DFT results

- Ti$_{2}$GeO$_{6}$ (P4$_{2}$/mnm): DFT-r2SCAN formation enthalpy -2.79 eV atom⁻¹
- Sc4InAl3N8 (R3m): MACE-MPA-0 (machine-learned potential) formation enthalpy -1.34 eV atom⁻¹
- Cr4Fe (C2/m): MACE-MPA-0 (machine-learned potential) formation enthalpy 0.08 eV atom⁻¹
- Nb6InGa (Pm-3): DFT-PBEsol formation enthalpy -0.10 eV atom⁻¹